DFT results

* rearranged form of amorphous SiO2 with OH, then modified (added HCl: 1.4 per nm²), recoil ejection of H2O from the surface, kick along the outward normal to the group H2O as a whole, which has no covalent bonds to the surface and whose O lies 2.30 Å below the highest atom, 1.45 nm² cell at 0 K, one trajectory after a recoil of 1.096 eV: r2SCAN molecular dynamics (remark: may be off, as the trajectory didn't conserve energy well; a learned potential made the glass) force on H2O at 16.3 fs (positive back toward the surface) 0.19 eV/Å, force on H2O at 31.3 fs (positive back toward the surface) 0.04 eV/Å, force on H2O at 47.8 fs (positive back toward the surface) 0.26 eV/Å, force on H2O at 65.09 fs (positive back toward the surface) 0.30 eV/Å, force on H2O at 83.91 fs (positive back toward the surface) 0.29 eV/Å, force on H2O at 104.91 fs (positive back toward the surface) 0.19 eV/Å
* clean AlN(10-10), C atom (bonded to H and 2 C; C-C 1.39 to 1.40 Å) of adsorbed HfCp(NMe2)3 (with a ligand detached from its metal), θ = 0.59 nm⁻²: HSE06 ΔSCF on r2SCAN+rVV10 geometries (remark: not checked against measurements; partly dissociated, with a bond stretched by over 18%; at best metastable, as a reacted form is lower) BE(C 1s) − BE(C 1s of C bonded to H, 2 C and Hf in gaseous HfCp(NMe2)3) -0.81 eV
* bcc Mo symmetric tilt Σ9 (114)/[1-10] GB with Na solute, 0.84 nm² per solute atom: RPBE (remark: only its sign in r2SCAN was checked against measurements) change in Griffith work of interfacial separation per solute atom (Rice-Wang, negative if embrittling), solute kept at the site where cleavage finds it -1.75 eV
* bixbyite Y2O3, La(i) migration, path: the lowest for long-range travel, charge +3: DFT (PBEsol) (remark: not checked against measurements) migration barrier 1.83 eV, ΔV_m (> 0 if the migration barrier rises under compression) 6.7 Å3, lowest slope of migration energy vs. tensile biaxial strain in the (001) plane among hop orientations -184 meV/%, highest slope of migration energy vs. tensile biaxial strain in the (001) plane among hop orientations 9 meV/%, minimum strain derivative of the migration barrier over orientations, uniaxial stress along [110] (tensile strain positive) -94 meV/%, upper limit over orientations of the slope of hopping barrier versus tensile strain, uniaxial loading along [110] 26 meV/%